DFT results

At the r²SCAN level, Sc6Pt2Ga (space group Immm) shows a width of hyperbolic range of 0.00 eV and a mean interband ε2 from 800 to 2500 nm of 38.

At the r²SCAN level, CuIn2 (space group C2/c) shows a width of hyperbolic range of 0.00 eV and a mean interband ε2 from 800 to 2500 nm of 31.